Simulation summary

| Compound | System | Method | Remark | Energy relative to the monoclinic film [meV per formula unit] |
|---|---|---|---|---|
| polar orthorhombic (Pca21) ZrO2 with La on 6.25% of the cation sites and compensating vacancies on 1.56% of the O sites | +3% biaxial strain relative to the polar phase's (111) plane, lowest-energy orientation for this phase, one Zr30La2O63 SQS cell | r2SCAN | not checked against measurements | 45.9 |